DFT results

| Crystal | System | Theory | Remark | Shortest bond from adsorbate S to surface W [Å] |
|---|---|---|---|---|
| EtSH adsorbed on bare WC(0001), ending in W | coverage 1.14 × 10¹⁴ cm⁻², molecular state | vdW-DF2 | at best metastable, as a reacted form is lower in r2SCAN+rVV10 | 2.54 |